Calculated properties

r²SCAN+rVV10 gives Ca3HgBr8 [R-3m] an average volume per atom of 31.5 A^3/atom. DFT-r2SCAN predicts that orthorhombic La1 Mn5 Si3 [Cmcm] has an average volume per atom of 16.6 A^3/atom. DFT-r2SCAN gives tetragonal Al1 Hf2 Mo1 [P4/mmm] an average volume per atom of 18.6 A^3/atom. r²SCAN+rVV10 gives rhombohedral In1 S2 Te1 [R-3m] an average volume per atom of 25.2 A^3/atom.